We ran LAK on r²SCAN geometries on a Zn atom (neighbours O at 1.82, 1.90 and 2.18 Å; nearest metal Ga at 2.75 Å; 1.68 Å from the defect) at an O vacancy (charge +1; the missing O was bonded to 1 In, 1 Ga and 1 Zn; nearest metals Zn at 1.7 Å, Ga at 2.1 Å, In at 2.5 Å, Ga at 3.2 Å and Ga at 3.5 Å) in melt-quenched amorphous InGaZnO4 (quench rate 270 K/ps) (remark: not checked against measurements; a learned potential made the glass; the isotropic part lacks core polarization; this form is never the stable one in HSE06) and found that its isotropic HFCC of ⁶⁷Zn is 103 MHz, its smallest-magnitude ⁶⁷Zn A-tensor principal component is 90.0 MHz, its intermediate-magnitude ⁶⁷Zn A-tensor principal component is 97.0 MHz and its zinc-67 principal hyperfine parameter A of largest magnitude is 122 MHz.